## Ge-H oxidation of GeH(GeH3)F-H (Ge cluster model) by CH3COOOH(aq), concerted oxidation pathway, an alternative to the lowest one located, 3 additional explicit waters, etchant concentration 1 mol/L
ωB97M-V/C-PCM//B3LYP-D4 results
remark: this method missed its lab check; probably too high, as this functional overestimates saddles with a long O-O bond; ωB97M-V's barriers for Ge and SiGe are far above those from measured etch rates
maximum Gibbs energy rise from the reactants or any minimum to a later transition state at 25 °C: 151.6 kJ/mol

## AlN(10-10) with one NH2 on each surface Al atom and one H on each surface N atom, Al atom (in C2H6Al; bonded to 2 C, and to 2 N of the surface) of the adsorbed product of the step N-H* + AlMe3 → N-AlMe2* + CH4, surface concentration Γ = 1.08 nm⁻²
PBEsol ΔSCF on r2SCAN+rVV10 geometries results
remark: its lab check passed, but had no case like this; its calibration, in a metal, may not carry over; the product may have lower forms
aluminum 2p3/2 ionisation energy referred to the adsorbate-free surface's vacuum level after calibration against a single measured line: 77.03 eV